Cu<sub>2</sub>TaF<sub>8</sub> [P-3m1, trigonal]
functional: r2SCAN+U
wavelength of the reflectance dip: 640 nm
reflectivity at the bottom of the spectral dip: 4 %

La2LuSe3 [P-3m1]
functional: r2SCAN+rVV10
ε<sub>1</sub> at 633 nm: -2.7
imaginary part of the dielectric function at 633 nm: 3.0

Mg<sub>2</sub>FeTeO<sub>6</sub> [P1, triclinic]
functional: r2SCAN+U shifted to the HSE06 gap
computed onset energy in excess of the band gap E<sub>g</sub>: 0.94 eV
direct optical absorption onset E<sub>onset</sub> at 10 μm⁻¹: 4.45 eV
absorption coefficient at 589 nm from direct transitions: 0.13 per μm
ideal solar cell efficiency for a 0.5 μm thick absorber with direct absorption only: 7.6 %

TlSb<sub>3</sub>F<sub>18</sub> [P-3, trigonal]
functional: r2SCAN+rVV10 shifted to the HSE06 gap
long-wavelength limit of the optical refractive index n<sub>∞</sub>: 1.49
optical dielectric constant: 2.23
n(589 nm): 1.51
long-wavelength birefringence: 0.007
refractive-index anisotropy at 589 nm: 0.008
Abbe no.: 53

Rb3PbMg2F9 [P-3m1]
functional: DFT (r2SCAN)
computed minimum direct band gap: 5.89 eV
computed band-gap energy (incl. SOC): 4.97 eV

Y<sub>2</sub>O<sub>2</sub>(SeO<sub>4</sub>) [I4<sub>1</sub>/acd, tetragonal]
functional: DFT (r2SCAN)
distance between the nearest selenium and oxygen atoms: 1.66 angstrom
distance between the nearest yttrium and oxygen atoms: 2.22 angstrom

Ti<sub>6</sub>FePd [C2/m, monoclinic]
functional: DFT (r2SCAN)
average volume per atom: 15.6 Å³ per atom

hexagonal Rh3ErB2 [P6/mmm, hexagonal]
functional: DFT (r2SCAN)
CIELAB lightness: 79
a* value: 0.00
b*: 7
CIELAB chroma C*: 7